r2SCAN predicts that orthorhombic PdLaSi₂ (space group Cmcm, No. 63) (+1.5% biaxial strain in the (001) plane) has a first-shell Si bond distance (max.) of 2.503 Å and a lattice strain perpendicular to the (001) planes of -1.301 %. PBEsol gives PuCo2Si2 (space group Fmmm) (+2.25% uniaxial strain along [100]) a first-shell Si bond distance (max.) of 2.464 Å and a strain averaged over the two transverse directions of -0.466 %. HSE06 predicts that Ge6SnSi3C6 (space group Pm) (-1% biaxial strain in the (001) plane) has a first-shell Si bond distance (max.) of 1.990 Å and a lattice strain perpendicular to the (001) planes of 0.329 %. r2SCAN gives MgSiO3 (space group P21/c) (+1% biaxial strain in the (100) plane) a first-shell Si bond distance (max.) of 1.680 Å and a lattice strain perpendicular to the (100) planes of -0.509 %. r2SCAN predicts that orthorhombic SnNiLaSi (space group Cmcm, No. 63) has a first-shell Si bond distance (max.) of 2.383 Å. r2SCAN gives monoclinic Ge₆Si₅C₃ (space group Cm, No. 8) (+1% uniaxial strain along [001]) a first-shell Si bond distance (max.) of 2.356 Å and a strain averaged over the two transverse directions of -0.262 %. r2SCAN gives C49 zirconium disilicide (-1% biaxial strain in the (010) plane) a first-shell Si bond distance (max.) of 2.984 Å and a lattice strain perpendicular to the (010) planes of 0.785 %. r2SCAN gives Hf3Co2Ni2Si5 (space group Pmm2) (at 8 GPa) a first-shell Si bond distance (max.) of 3.071 Å and a volumetric change of -4.302 %. HSE06 gives triclinic Hg₂Ag₃CuSi₂S₈ (space group P1, No. 1) (at 0.5 GPa) a first-shell Si bond distance (max.) of 2.148 Å and a volumetric change of -0.811 %. r2SCAN gives orthorhombic ordered SrSn₀.₇₅Si₀.₂₅ (space group Pmm2, No. 25) a first-shell Si bond distance (max.) of 2.781 Å. r2SCAN predicts that Zr2PtNiSi4 (space group Cmc21) (+2.25% biaxial strain in the (001) plane) has a first-shell Si bond distance (max.) of 3.094 Å and a lattice strain perpendicular to the (001) planes of -1.950 %. r2SCAN gives monoclinic ordered Sn₂.₅Si₀.₅C₂ (space group Cm, No. 8) (at 4 GPa) a first-shell Si bond distance (max.) of 3.472 Å and a volumetric change of -4.508 %. r2SCAN gives orthorhombic Ni₄Zr₃Ge₂Si₂ (space group Immm, No. 71) (+3% biaxial strain in the (010) plane) a first-shell Si bond distance (max.) of 2.395 Å and a lattice strain perpendicular to the (010) planes of -2.055 %. r2SCAN gives orthorhombic TiSiGe (space group Fdd2, No. 43) a first-shell Si bond distance (max.) of 2.840 Å. PBEsol gives orthorhombic tridymite (silica) (space group C222₁, No. 20) (+1% uniaxial strain along [100]) a first-shell Si bond distance (max.) of 1.621 Å and a strain averaged over the two transverse directions of 0.181 %. r2SCAN predicts that Ag5Si (space group Amm2) has a first-shell Si bond distance (max.) of 2.874 Å. PBEsol gives orthorhombic CoFeSi (space group Pnma, No. 62) (at 10 GPa) a first-shell Si bond distance (max.) of 2.511 Å. HSE06 predicts that wurtz-kesterite ZnAg₂SiS₄ (-1.5% uniaxial strain along [010]) has a first-shell Si bond distance (max.) of 2.133 Å and a strain averaged over the two transverse directions of 0.504 %. HSE06 predicts that orthorhombic ordered Sn₀.₃Ge₀.₄Si₀.₃ (space group Imm2, No. 44) (-0.75% biaxial strain in the (001) plane) has a first-shell Si bond distance (max.) of 2.575 Å and a lattice strain perpendicular to the (001) planes of 0.575 %. r2SCAN predicts that Zr2FeSi2 (space group C2/m) (-0.5% uniaxial strain along [001]) has a first-shell Si bond distance (max.) of 2.888 Å and a strain averaged over the two transverse directions of 0.123 %. HSE06 predicts that wadsleyite-type zinc silicate (+3% biaxial strain in the (001) plane) has a first-shell Si bond distance (max.) of 1.718 Å and a lattice strain perpendicular to the (001) planes of -3.441 %. HSE06 predicts that monoclinic MgNa₄Si₂Se₆ (space group C2, No. 5) (-2% uniaxial strain along [100]) has a first-shell Si bond distance (max.) of 2.305 Å and a strain averaged over the two transverse directions of 0.482 %. r2SCAN predicts that orthorhombic Ga₃Ru₈V₄Si (space group Pmmm, No. 47) has a first-shell Si bond distance (max.) of 2.568 Å. HSE06 gives orthorhombic BeSiN2 (space group Pna21) (-1% biaxial strain in the (010) plane) a first-shell Si bond distance (max.) of 1.738 Å and a lattice strain perpendicular to the (010) planes of 0.455 %.